Simulation summary

[r2SCAN+rVV10 with PBEsol's Born charges and ε∞] rutile-based superlattice of TiO₂ and SiO₂ layered parallel to the (100) plane, 1 and 1 cation planes in turn, stress-free, space group Cmmm, the ideal rutile cell's axes, single domain at 0 K and fixed strain (remark: this method missed its lab check; undoped rutile TiO2 comes out much too soft): permittivity between fields of ±1 MV/cm (normal to the layers) = 26.2, polarization induced by 1 MV/cm (normal to the layers) = 2.23 μC/cm², energy density stored at 1 MV/cm (normal to the layers) = 1.12 J/cm³
[r2SCAN-D4//ωB97X-D3(BJ)] gas-phase dissociative ionization e⁻ + SbCl2(NMe2) → SbCl2⁺ + NMe2 + 2 e⁻ (remark: not checked against measurements): thermochemical threshold energy at 0 K = 10.51 eV
[r2SCAN+rVV10] bare Ir(111) surface, reaction AlMe2(OiPr) → AlMe(OiPr)* + Me* (dissociative adsorption), cell cross-section 1.02 nm² parallel to the surface: Bader charge of the reacting Ir atom at the transition state = -0.26 e, Bader charge of the reacting Al atom at the transition state = 2.35 e, Bader charge of the reacting C atom at the transition state = -0.24 e
[r2SCAN+rVV10//rev-vdW-DF2] SiHOC(CH₃)(CHC(CH₃)(O))(a) fragmentation to acac(a) + SiH(a) on (111)-oriented CoSi₂ with a terminating layer of Si, acac: acetylacetonate (remark: the same calculation in rev-vdW-DF2 missed its lab check; the barrier may be too low, as DFT didn't follow the whole path): activation barrier from the adsorbed reactant = 1.31 eV
[r2SCAN+rVV10] Hf-doped rutile TiO₂ (1 Hf replacing Ti in 8 formula units), fully strained epitaxial (101) film on MoO₂, P1 phase, ideal rutile axes (remark: not checked against measurements; for one orientation of the dopants; the cell is polar, so this may be a frozen ferroelectric's response; undoped rutile TiO2 comes out much too soft; includes local shifts around the defects): ionic polarization from formal charges = 6.2 μC/cm²
[PBE0-D3(BJ)//ωB97X-D3(BJ)] the gas-phase silylation ScCp2Cl + SiH4 → Sc(SiH3)Cp2 + HCl (remark: not checked against measurements): reaction enthalpy at 298 K = 186.5 kJ/mol
[r2SCAN-D4//PBE0-D3(BJ)] gas-phase reaction SiCl4 + NH3 → SiCl3(NH2) + HCl (remark: not checked against measurements; the barrier from the reactants' complex may be much higher): activation enthalpy at 298 K (one step, from separated reactants) = 64.4 kJ/mol
[r2SCAN + T-matrix and Boltzmann transport] diamond cubic Si in Fd3̄m, substitutional molybdenum dopant (Mo(Si)), charge q = 0, 2S = 2, n_def = 1×10²⁰ cm⁻³ (remark: this method missed its lab check; leaves out scattering by the defect's spin or reorientation): mean phonon-defect scattering rate from the force-constant change alone (1 THz) = 0.12 ns⁻¹, mean phonon-defect scattering rate from the force-constant change alone (1.5 THz) = 0.63 ns⁻¹, mean phonon-defect scattering rate from the force-constant change alone (2 THz) = 2.3 ns⁻¹, mean phonon-defect scattering rate from the force-constant change alone (3 THz) = 26 ns⁻¹, mean phonon-defect scattering rate from the force-constant change alone (4 THz) = 180 ns⁻¹, mean phonon-defect scattering rate from the force-constant change alone (6 THz) = 97 ns⁻¹